- CuGeOS (space group No. 129): LDA (VWN) electronic DOS in a window of about ±0.2 eV centered on the Fermi energy 0.346 states/eV per atom
- IrBaK2O5 (space group No. 71): BLYP electronic DOS in a window of about ±0.2 eV centered on the Fermi energy 0.737 states/eV per atom
- CuPt2Co (space group No. 123): r²SCAN electronic DOS in a window of about ±0.2 eV centered on the Fermi energy 0.671 states/eV per atom, mean magnitude of the group velocity on the Fermi surface 4.814 10⁵ m/s, spin polarisation near the Fermi level -49.59 %, G_Hill 88.82 GPa, polycrystalline Young's modulus (Hill) 234.9 GPa, elastic modulus C11 403.5 GPa
- PbAu (space group No. 194), on the lattice of AuSn: WC electronic DOS in a window of about ±0.2 eV centered on the Fermi energy 0.301 states/eV per atom, mean magnitude of the group velocity on the Fermi surface 12.79 10⁵ m/s
- Cd2Co2Ir2ZrHf (space group No. 115), on the lattice of HfZrIr2Co2In2: r²SCAN electronic DOS in a window of about ±0.2 eV centered on the Fermi energy 0.346 states/eV per atom, G_Hill 64.24 GPa, polycrystalline Young's modulus (Hill) 170.1 GPa, elastic modulus C11 261.6 GPa, elastic modulus C12 85.41 GPa, elastic modulus C13 135.4 GPa
- InZnPt2Mg2 (space group No. 115), at 4 GPa: PBEsol electronic DOS in a window of about ±0.2 eV centered on the Fermi energy 0.407 states/eV per atom
- Mo5VGe2 (space group No. 115): r²SCAN electronic DOS in a window of about ±0.2 eV centered on the Fermi energy 0.482 states/eV per atom
- Ti2C (space group No. 164), on the lattice of Zr2C: PBEsol electronic DOS in a window of about ±0.2 eV centered on the Fermi energy 1.051 states/eV per atom, mean magnitude of the group velocity on the Fermi surface 2.020 10⁵ m/s
- Cd5S2Te3 (space group R-3m): r²SCAN electronic DOS in a window of about ±0.2 eV centered on the Fermi energy 0.209 states/eV per atom
- Ti (space group No. 191), -0.5% uniaxial strain along [0001]: PBEsol (remark: doubtful: the average over energy may be far from the value at the Fermi level itself, and can even change the other way) electronic DOS in a window of about ±0.2 eV centered on the Fermi energy 0.999 states/eV per atom
- GaAg2Ca3 (space group No. 123), -2% biaxial strain in the (100) plane: r²SCAN electronic DOS in a window of about ±0.2 eV centered on the Fermi energy 0.580 states/eV per atom, ⟨σ∥⟩ (tension positive) -1.571 GPa
- In5Cu2 (space group No. 12): LDA electronic DOS in a window of about ±0.2 eV centered on the Fermi energy 0.405 states/eV per atom
- Ti2HfS2Se4 (space group No. 156): LAK electronic DOS in a window of about ±0.2 eV centered on the Fermi energy 0.101 states/eV per atom
- Mo4TaCo (space group No. 65): PBEsol+SOC electronic DOS in a window of about ±0.2 eV centered on the Fermi energy 1.022 states/eV per atom, maximum local spin moment 1.437 Bohr magnetons, largest absolute orbital contribution to an atom's magnetic moment 0.113 Bohr magnetons
- GaNiV (space group No. 194): LDA electronic DOS in a window of about ±0.2 eV centered on the Fermi energy 0.949 states/eV per atom
- Ga3AgBa (space group No. 107), +1.12% shear strain between [001] and [100]: AM05 electronic DOS in a window of about ±0.2 eV centered on the Fermi energy 0.416 states/eV per atom